{"compound": "the reaction N2H4* → 2 NH2* on Mo(321) precovered with 2.7 CH2CHCH2 per nm²", "system": "1.11 nm² cell", "method": "harmonic transition-state theory on r²SCAN+rVV10//rev-vdW-DF2", "remark": "the same calculation in rev-vdW-DF2 missed its lab check on clean surfaces' barriers; any barrier to entering the layer is left out", "log₁₀ of the reaction probability per gas-surface collision at 300 °C, without blocking by the layer": 0.0}
{"compound": "the reaction Si2Cl6* → SiCl2SiCl3* + Cl* on Co/Si-terminated CoSi(100) precovered with 2.6 acac per nm²", "system": "1.56 nm² cell, acac: acetylacetonate", "method": "harmonic transition-state theory on RPBE//rev-vdW-DF2", "remark": "getting through the layer probably has a higher barrier; may be too fast, as any rise to the separated fragments isn't counted", "log₁₀ of the reaction probability per gas-surface collision at 300 °C, without blocking by the layer": -27.4}